First-principles data

Within the RPA on the bulk modulus (on r2SCAN's orbitals), C3 Pb1 Zr4 (space group R-3m) is found to have a bulk modulus K calculated within the RPA of 163 GPa.

S3 Sr1 Te1 (space group Pna21) was studied in the RPA on the bulk modulus (on r2SCAN's orbitals), where its bulk modulus K calculated within the RPA equals 31 GPa.

Within the RPA on the bulk modulus (on r2SCAN's orbitals), Y5Ti3N8 (space group R-3m) is found to have a bulk modulus K calculated within the RPA of 205 GPa.

Within the RPA on the bulk modulus (on r2SCAN's orbitals), B2 La1 Pt6 (space group P6/mmm) is found to have a bulk modulus K calculated within the RPA of 192 GPa.

Within the RPA on the bulk modulus (on r2SCAN's orbitals), YNi2Ge2 (space group I4/mmm) is found to have a bulk modulus K calculated within the RPA of 134.8 GPa.

Ni2 Sc1 Si2 (space group I4/mmm) was studied in the RPA on the bulk modulus (on r2SCAN's orbitals), where its bulk modulus K calculated within the RPA equals 143.1 GPa.

Within the RPA on the bulk modulus (on r2SCAN's orbitals), La2Ni3As4 (space group P-4m2) is found to have a bulk modulus K calculated within the RPA of 112 GPa.

Mg1 Ni2 Si2 (space group I4/mmm) was studied in the RPA on the bulk modulus (on r2SCAN's orbitals), where its bulk modulus K calculated within the RPA equals 121 GPa.